First-principles data

We ran rev-vdW-DF2 on the reaction cyclo[CH2CH2CH2CH2CH2CH2CH2CH2]* → cyclo[CH2CH2CH2CH2CH2CH2CH2CH]* + H* on Ir(111) (remark: not checked against measurements) and found that its ΔrE for separately adsorbed species is -0.05 eV.

When monoclinic (P21/c) HfO2 with Yb on 18.8% of the cation sites and compensating vacancies on 4.69% of the O sites (stress-free, one quasi-random Hf26Yb6O61 cell) is calculated with HSE06 (remark: not checked against measurements), the short lattice constant of the pseudocubic cell is 5.189 Å, the intermediate pseudo-cubic cell parameter is 5.196 Å and the pseudocubic long-axis length is 5.332 Å.

When CH₃O* dissociation to CH₃* + O* at the (321) surface of molybdenum is calculated with harmonic transition-state theory on RPBE//rev-vdW-DF2, the lg(k_fwd/s⁻¹) at 200 °C is -0.5, the lg(k_fwd/s⁻¹) at 300 °C is 1.9, the lg(k_fwd/s⁻¹) at 400 °C is 3.6 and the log10 of the backward rate constant in site⁻¹ s⁻¹ at 300 °C and unit coverages is -9.5.

When O interstitial in amorphous In-Ga-Zn-O (In:Ga:Zn = 2:3:1) (site with a peroxide configuration at q = 0, one O bonded to two In (2.10, 2.13 Å), the other to Ga (1.91 Å) and In (2.33 Å), EF at the CBM, referenced to ½O₂) is calculated with r2SCAN (remark: a learned potential made the glass; not checked against measurements, and a related check on crystals missed; a single hole may be bound too weakly; one site in one model; a lower form of another sort isn't counted), the energy required to form the defect in charge state -1 is 0.18 eV.

We ran transition-state theory on r²SCAN+rVV10 on the reaction O-H* + Hf(NMe2)4 → O-Hf(NMe2)3* + HNMe2 (Hf(NMe2)4 = tetrakis(dimethylamido)hafnium) on hydroxylated monoclinic ZrO₂(1̄11) with 4.5 bridging OH nm⁻² (1.33 nm² supercell, gas pressure 10 Pa) (remark: this method missed its lab check on sticking probabilities) and found that its decadic logarithm of the reverse reaction rate constant, k in s⁻¹, at 250 °C is 6.7 and its log10 of the reactive sticking coefficient at 250 °C is 0.0.

We ran DD-PBE0 on HSE06 geometries on N on O's site next to N on O's site in monoclinic HfO2 (space group P21/c) (charge +2, spin 1, on the O site with 3 Hf at a mean 2.08 Å and the O site with 3 Hf at a mean 2.08 Å, about C1 symmetry, nucleus: Hf with 6 O at 2.06 to 2.22 Å and 1 N at 2.26 Å, 2.26 Å from the atom with the most spin) (remark: the isotropic part lacks core polarization) and found that its isotropic hyperfine coupling constant of ¹⁷⁷Hf is 31.3 MHz and its dipolar ¹⁷⁷Hf hyperfine coupling constant T (A∥ = a_iso + 2T) is 3.67 MHz.

When gaseous NbCl4(NHMe) (name: tetrachloro(methylamido)niobium) is calculated with ωB97M-V//ωB97X-D3(BJ) (remark: not checked against measurements; the ion is at best metastable), the adiabatic ionization energy is 8.82 eV.

We ran rev-vdW-DF2 on r²SCAN+rVV10 geometries on single Mn atom on freestanding 1T-PtSe₂ monolayer with one Se vacancy in the top Se layer (remark: the same calculation in r2SCAN+rVV10 missed its lab check) and found that its E_ads at the most favorable site, referenced to the isolated atom, positive for binding is 3.99 eV and its energy at the most stable site relative to an adatom on the pristine sheet is -2.08 eV.

When an added N atom (bonded to 1 O at 1.54 Å, 1 Al at 1.87 Å, 1 Ga at 2.05 Å and 1 In at 2.26 Å; at the interface) at an O vacancy with added NH (charge +2; 1.4 Å into the amorphous InGaZnO4 from the interface) in a stack of amorphous InGaZnO₄ capped with amorphous Al₂O₃ is calculated with r²SCAN ΔSCF on HSE06 geometries (remark: atoms' shifts narrowly missed their lab check; one small model of the interface; includes a wider rearrangement of the stack; the passivant doesn't stay bonded at the defect), the binding energy (BE) of nitrogen 1s electrons referred to the top of the valence band of amorphous InGaZnO₄, calibrated using one measured line is 397.25 eV.

We ran B2GP-PLYP-D3(BJ)//ωB97X-D3(BJ) on the gas-phase dissociative electron attachment e⁻ + GeHMeCl2 → GeHCl2 + CH3⁻ (remark: not checked against measurements) and found that its reaction threshold energy from thermochemistry at 0 K is 3.40 eV.

When CH₃C(CH₃)CH₃* decomposition to CH₃C(CH₂)CH₃* + H* over Mo/N-terminated β-Mo₂N(001) is calculated with harmonic transition-state theory on RPBE//rev-vdW-DF2, the lg(k_fwd/s⁻¹) at 200 °C is 8.0, the lg(k_fwd/s⁻¹) at 300 °C is 9.0, the lg(k_fwd/s⁻¹) at 400 °C is 9.6 and the log10 of the backward rate constant in site⁻¹ s⁻¹ at 300 °C and unit coverages is 6.3.

When Zn-substituted wurtzite AlN, 18.8% on cation sites, with 6.25% of N sites vacant to compensate (zero external stress, single Al₃₉Zn₉N₄₅ SQS cell, lowest-lying free (unconstrained) switching path found, 48-f.u. cell) is calculated with r²SCAN+rVV10, the volume per cation at the transition state is 22.08 Å³, the c/a (TS) is 1.623 and the theoretical E_gap (at the transition state) is 1.51 eV.

We ran r²SCAN+rVV10 on the reaction PH3(g) → PH2* + H* (dissociative adsorption) at the two atoms of one dimer (bare Si and bare Si) on adsorbate-free Si(001)-2×1 with one Sb atom on the nearest crystallographically similar top site not bonded to the site (2.36 nm² supercell) (remark: not checked against measurements) and found that its reaction energy from separated reactants to product is -2.44 eV.

We ran r²SCAN+rVV10 on polar o-ZrO₂ with 6.25% of the cations replaced by Ba and 3.12% of the O sites left vacant as compensation ((001) layer strained biaxially by -2%, random alloy modelled by a single Zr₃₀Ba₂O₆₂ SQS, no domain walls, long axis as 1 and polarization direction as 3, fluorite taken as the nonpolar reference) (remark: not checked against measurements; functionals disagree widely) and found that its piezoelectric modulus d33,f of a laterally clamped film along the surface normal is -3.28 pm/V.

We ran HSE06 on Mg incorporated on the In sublattice paired with an O vacancy in bixbyite In₂O₃ (charge +2, spin 1/2, on the In site with 6 O at a mean 2.19 Å, about C1 symmetry, nucleus: O with 1 Mg at 2.03 Å and 3 In at 2.19 to 2.36 Å, 2.44 Å from the atom with the most spin) and found that its isotropic hyperfine interaction with the oxygen-17 nucleus is -44.1 MHz, its ¹⁷O axial hyperfine parameter b with A∥ = a + 2b is -48.2 MHz, its electric quadrupole interaction constant eQV_zz/h of O-17 is -4.38 MHz, its asymmetry parameter η is 0.45, its atomic spin population (Voronoi partitioning) is 0.297 electrons and its atomic s spin population ρs (PAW sphere) is 0.008 electrons.

When HfCl4 adsorbed on a full inhibitor layer of butylphosphonic acid (bound by BuPO3H2 + H* → PC4H10O3* + H2; 5.1 per nm²), less one molecule per cell, on Si(100)-(2×1), with one H on each dimer atom (1.18 nm² cell) is calculated with rev-vdW-DF2//r²SCAN+rVV10 (remark: not checked against measurements), the adsorption energy for molecular (undissociated) adsorption, negative if favorable is -0.81 eV.

We ran r²SCAN with half a core hole on an O atom (of a hydroxyl; neighbours Ga at 2.01 Å (which has 5 O), Ga at 2.07 Å (5 O); H at 0.974 Å; 0.97 Å from the defect) at interstitial H (charge +1; as a hydroxyl; nearest metals Ga at 2.5 Å, Ga at 2.6 Å, Ga at 2.6 Å, Ga at 3.2 Å and Ga at 3.3 Å) in non-crystalline Ga₂O₃ (1 eV broadening, energies calibrated against the measured ZnO peak) (remark: such values missed their lab check; a learned potential made the glass) and found that its O K-edge onset energy (σ = 0.25 Mb) is 534.02 eV, its O K-edge XAS intensity-weighted average energy (IWAE, 528–548 eV) is 540.06 eV, its X-ray absorption peak energy Ep (O K edge, 1st of 4 peaks) is 536.2 eV, its energy of the 2nd of 4 maxima in the oxygen K-edge X-ray absorption spectrum is 537.8 eV, its energy of the 3rd of 4 peaks in the O K-edge XAS spectrum is 543.8 eV and its location of the 4th of 4 maxima in the O K-edge absorption cross-section is 546.4 eV.

We ran CCSD(T)//ωB97X-D3(BJ) on the gas-phase addition WO2Cl2 + SiH4 → WO(SiH3)(OH)Cl2 (remark: not checked against measurements; its basis overbinds saddles with such heavy atoms, so the barrier is probably too low) and found that its activation enthalpy at 298 K relative to the separated reactants on the singlet surface is 164.2 kJ/mol.

We ran rev-vdW-DF2 on B in place of one Si atom in the top plane of the Si-terminated hexagonal MoSi2(10-11) surface (B does not stay on-site when relaxed) (remark: this method missed its lab check on pure metals; metastable, as a structure with a displaced host atom lies lower) and found that its substitution energy of B for Si (B referenced to gas-phase BH₃ minus 3/2 H₂, Si to solid Si) is 0.13 eV and its E_segr from a like site at 4.5 Å depth to this site (negative if exothermic) is -0.22 eV.

When the anatase polymorph of TiO₂ with substitution of 1 Ti by Er and 1 O by F in every 8 formula units (stress-free Cm phase, most stable arrangement tested, ideal anatase frame with a ≤ b) is calculated with PBEsol (remark: not checked against measurements; functionals disagree on whether it's polar; the cell is polar, so this may be a frozen ferroelectric's response; includes local shifts around the defects), the P_ion (formal charges) is 4.8 μC/cm2.

We ran HSE06 on an O vacancy with added H near the interface of amorphous HfO2 on amorphous InGaZn4O7 (0.2 Å into the amorphous HfO2 from interface 1) (remark: one site in one model; the defect moves or rebonds away from this site; a lower structure may be missing; the passivant doesn't stay bonded at the defect; includes a wider rearrangement of the stack; not checked against measurements) and found that its binding energy with respect to atomic H (positive = exothermic binding) at EF = EV of amorphous InGaZn₄O₇ is 5.02 eV, its H binding energy with EF at midgap of a-InGaZn₄O₇ (free-atom reference, positive = bound) is 3.79 eV and its H binding energy with EF at the conduction band edge of a-InGaZn₄O₇ (free-atom reference, positive = bound) is 2.55 eV.

We ran PBE0-D3(BJ)//ωB97X-D3(BJ) on the gas-phase oxidative addition Ir(C2H4)Cp + H2 → IrH2(C2H4)Cp (remark: the same calculation in ωB97M-V missed its lab check on transition metals' reaction enthalpies) and found that its ΔH_rxn at 298 K is -184.0 kJ/mol.

We ran harmonic transition-state theory on r²SCAN+rVV10//rev-vdW-DF2 on the elementary step CH₂CNHCH₂* → CH₂CNHCH* + H* at the Co/Si-terminated (100) surface of CoSi (remark: the same calculation in rev-vdW-DF2 missed its lab check on barriers; the slab's lower magnetic state isn't used) and found that its lg(k_fwd/s⁻¹) at 200 °C is 10.4, its lg(k_fwd/s⁻¹) at 300 °C is 10.9, its lg(k_fwd/s⁻¹) at 400 °C is 11.2 and its log10 of the backward rate constant in site⁻¹ s⁻¹ at 300 °C and unit coverages is 10.1.

When a C atom (in CH3; bonded to 3 H, and to Ge of the surface) of reacted InMe3 (split into C2H6In (on Ge) and CH3 (on Ge)) on clean (100) surface of germanium with p(2×2) ordering of buckled dimers (at a coverage of 0.78/nm²) is calculated with HSE06 ΔSCF on r²SCAN+rVV10 geometries (remark: not checked against measurements; other products may be lower), the C 1s XPS chemical shift vs. gas-phase In(CH3)3 (C bonded to 3 H and In) is -0.82 eV.